Computed values

Calculations on antisite disorder in NiAl in Pm-3m (long-range order parameter 0.75, where 1 is ordered and 0 random) with DFT (PBEsol) yield a closest Al···Al contact of 2.51 angstrom, a closest Al···Ni contact of 2.28 angstrom and a closest Ni···Ni contact of 2.37 angstrom.